Ba₂LaSbO₆ (R-3), valence-band holes by r²SCAN + spin-orbit coupling → max. power factor/τ (T = 300 K) 23 ×10¹⁰ W/(m K² s), max. power factor/τ (T = 600 K) 27 ×10¹⁰ W/(m K² s), max. power factor/τ (T = 900 K) 31 ×10¹⁰ W/(m K² s)
monoclinic terbium oxide hydroxide, conduction-band electrons by r²SCAN + spin-orbit coupling → highest power factor normalised by the relaxation time at 300 K with a Seebeck coefficient of magnitude no less than 100 microvolts per K 2.8 ×10¹⁰ W/(m K² s), highest power factor normalised by the relaxation time at 600 K with a Seebeck coefficient of magnitude no less than 100 microvolts per K 7.8 ×10¹⁰ W/(m K² s)
yttrium oxide fluoride (YOF) (P2₁/c), valence-band holes by HSE06 + spin-orbit coupling → max. power factor/τ (T = 300 K) 49 ×10¹⁰ W/(m K² s), max. power factor/τ (T = 600 K) 75 ×10¹⁰ W/(m K² s), max. power factor/τ (T = 900 K) 83 ×10¹⁰ W/(m K² s)
PbTa₂V₂O₁₁ (R-3m), conduction-band electrons by r²SCAN + spin-orbit coupling → max. power factor/τ (T = 300 K) 11 ×10¹⁰ W/(m K² s), max. power factor/τ (T = 600 K) 24 ×10¹⁰ W/(m K² s), max. power factor/τ (T = 900 K) 32 ×10¹⁰ W/(m K² s)
Cd3Se2S (Cc), holes by r²SCAN + spin-orbit coupling → highest power factor normalised by the relaxation time at 300 K with a Seebeck coefficient of magnitude no less than 100 microvolts per K 7.5 ×10¹⁰ W/(m K² s)
Ge₂SeS₃ (Cm), valence-band holes by r²SCAN + spin-orbit coupling → max. power factor/τ (T = 300 K) 13 ×10¹⁰ W/(m K² s), max. power factor/τ (T = 600 K) 25 ×10¹⁰ W/(m K² s), max. power factor/τ (T = 900 K) 29 ×10¹⁰ W/(m K² s)
Ga4SnSb2Te (I-42m), holes by HSE06 + spin-orbit coupling → highest power factor normalised by the relaxation time at 300 K with a Seebeck coefficient of magnitude no less than 100 microvolts per K 4.3 ×10¹⁰ W/(m K² s), highest power factor normalised by the relaxation time at 600 K with a Seebeck coefficient of magnitude no less than 100 microvolts per K 14 ×10¹⁰ W/(m K² s), highest power factor normalised by the relaxation time at 900 K with a Seebeck coefficient of magnitude no less than 100 microvolts per K 33 ×10¹⁰ W/(m K² s)
SrSnSi3O9 (P-6c2), holes by HSE06 + spin-orbit coupling → max. power factor/τ (T = 300 K) 12 ×10¹⁰ W/(m K² s), max. power factor/τ (T = 600 K) 18 ×10¹⁰ W/(m K² s), max. power factor/τ (T = 900 K) 21 ×10¹⁰ W/(m K² s)
Sr₃SiO (Imma), valence-band holes by r²SCAN + spin-orbit coupling (remark: The undoped crystal's own electrons and holes change the coefficient by 10 μV/K or more up to 10¹⁸ per cm³ at 600 K and up to 10¹⁹ at 900 K, and the second set's often at heavier doping and lower temperature too. Those values hang on the gap, and on giving electrons and holes the same relaxation time. r2SCAN usually makes a gap too narrow. HSE06 gives these bands a gap of 0.58 eV) → highest power factor normalised by the relaxation time at 300 K with a Seebeck coefficient of magnitude no less than 100 microvolts per K 7.1 ×10¹⁰ W/(m K² s)
rhombohedral dibismuth tritelluride, valence-band holes by HSE06 + spin-orbit coupling → max. power factor/τ (T = 300 K) 14 ×10¹⁰ W/(m K² s), max. power factor/τ (T = 600 K) 29 ×10¹⁰ W/(m K² s), max. power factor/τ (T = 900 K) 70 ×10¹⁰ W/(m K² s)
Mg₂TaN₃ (C2/m), conduction-band electrons by r²SCAN + spin-orbit coupling → max. power factor/τ (T = 300 K) 10 ×10¹⁰ W/(m K² s), max. power factor/τ (T = 600 K) 28 ×10¹⁰ W/(m K² s), max. power factor/τ (T = 900 K) 48 ×10¹⁰ W/(m K² s)
BaTeO3 (P21/m), holes by HSE06 + spin-orbit coupling → max. power factor/τ (T = 300 K) 25 ×10¹⁰ W/(m K² s), max. power factor/τ (T = 600 K) 41 ×10¹⁰ W/(m K² s), max. power factor/τ (T = 900 K) 50 ×10¹⁰ W/(m K² s)
HgZnTe₂ (I-42d), conduction-band electrons by r²SCAN + spin-orbit coupling (remark: The undoped crystal's own electrons and holes change the coefficient by 10 μV/K or more up to 10¹⁸ per cm³ at 900 K, and the second set's often at heavier doping and lower temperature too. Those values hang on the gap, and on giving electrons and holes the same relaxation time. r2SCAN usually makes a gap too narrow. HSE06 gives these bands a gap of 0.79 eV) → max. power factor/τ (T = 300 K) 0.74 ×10¹⁰ W/(m K² s), max. power factor/τ (T = 600 K) 2.1 ×10¹⁰ W/(m K² s), max. power factor/τ (T = 900 K) 5.1 ×10¹⁰ W/(m K² s)
Sc2S3 (P-1), holes by HSE06 + spin-orbit coupling → max. power factor/τ (T = 300 K) 6.3 ×10¹⁰ W/(m K² s), max. power factor/τ (T = 600 K) 18 ×10¹⁰ W/(m K² s), max. power factor/τ (T = 900 K) 33 ×10¹⁰ W/(m K² s)
CuPtPS₂ (Cmc2₁), valence-band holes by r²SCAN + spin-orbit coupling (remark: The undoped crystal's own electrons and holes change the coefficient by 10 μV/K or more up to 10¹⁹ per cm³ at 300 K, up to 10¹⁹ at 600 K and up to 10²⁰ at 900 K, and the second set's often at heavier doping and lower temperature too. Those values, of which some even have their sign reversed, hang on the gap, and on giving electrons and holes the same relaxation time. r2SCAN usually makes a gap too narrow. HSE06 gives these bands a gap of 0.71 eV) → highest power factor normalised by the relaxation time at 600 K with a Seebeck coefficient of magnitude no less than 100 microvolts per K 8.2 ×10¹⁰ W/(m K² s), highest power factor normalised by the relaxation time at 900 K with a Seebeck coefficient of magnitude no less than 100 microvolts per K 18 ×10¹⁰ W/(m K² s)
rubidium bichromate (Rb₂Cr₂O₇) (C2/c), valence-band holes by r²SCAN + spin-orbit coupling (remark: The holes are so heavy that they may hop rather than move in bands, which the calculation assumes) → max. power factor/τ (T = 300 K) 3.5 ×10¹⁰ W/(m K² s), max. power factor/τ (T = 600 K) 3.5 ×10¹⁰ W/(m K² s), max. power factor/τ (T = 900 K) 3.2 ×10¹⁰ W/(m K² s)
tristrontium diarsenide (Sr₃As₂) (Pnma), conduction-band electrons by r²SCAN + spin-orbit coupling → highest power factor normalised by the relaxation time at 300 K with a Seebeck coefficient of magnitude no less than 100 microvolts per K 9.0 ×10¹⁰ W/(m K² s)
CaSn₅Se₆ (C2/m), conduction-band electrons by r²SCAN + spin-orbit coupling (remark: The undoped crystal's own electrons and holes change the coefficient by 10 μV/K or more up to 10¹⁹ per cm³ at 600 K and up to 10¹⁹ at 900 K, and the second set's often at heavier doping and lower temperature too. Those values hang on the gap, and on giving electrons and holes the same relaxation time. r2SCAN usually makes a gap too narrow. HSE06 gives these bands a gap of 0.35 eV) → max. power factor/τ (T = 300 K) 7.5 ×10¹⁰ W/(m K² s), max. power factor/τ (T = 600 K) 25 ×10¹⁰ W/(m K² s), max. power factor/τ (T = 900 K) 45 ×10¹⁰ W/(m K² s)
C3H5LiO2 (P21/c), electrons by HSE06 + spin-orbit coupling → max. power factor/τ (T = 300 K) 5.6 ×10¹⁰ W/(m K² s), max. power factor/τ (T = 600 K) 9.2 ×10¹⁰ W/(m K² s), max. power factor/τ (T = 900 K) 12 ×10¹⁰ W/(m K² s)
TiNb₃O₆ (R-3), conduction-band electrons by HSE06 + spin-orbit coupling → max. power factor/τ (T = 300 K) 12 ×10¹⁰ W/(m K² s), max. power factor/τ (T = 600 K) 15 ×10¹⁰ W/(m K² s), max. power factor/τ (T = 900 K) 13 ×10¹⁰ W/(m K² s)
Mg₂Sn₂AsP₃ (C2), conduction-band electrons by HSE06 + spin-orbit coupling → highest power factor normalised by the relaxation time at 300 K with a Seebeck coefficient of magnitude no less than 100 microvolts per K 1.5 ×10¹⁰ W/(m K² s)
wurtzite boron monophosphide (P6₃mc), conduction-band electrons by r²SCAN + spin-orbit coupling → highest power factor normalised by the relaxation time at 300 K with a Seebeck coefficient of magnitude no less than 100 microvolts per K 7.1 ×10¹⁰ W/(m K² s), highest power factor normalised by the relaxation time at 600 K with a Seebeck coefficient of magnitude no less than 100 microvolts per K 60 ×10¹⁰ W/(m K² s)
SiS2-type beryllium dichloride, valence-band holes by HSE06 + spin-orbit coupling → max. power factor/τ (T = 300 K) 13 ×10¹⁰ W/(m K² s), max. power factor/τ (T = 600 K) 25 ×10¹⁰ W/(m K² s), max. power factor/τ (T = 900 K) 31 ×10¹⁰ W/(m K² s)
MgZnTe₂ (I-42d), valence-band holes by r²SCAN + spin-orbit coupling → max. power factor/τ (T = 300 K) 6.8 ×10¹⁰ W/(m K² s), max. power factor/τ (T = 600 K) 20 ×10¹⁰ W/(m K² s), max. power factor/τ (T = 900 K) 36 ×10¹⁰ W/(m K² s)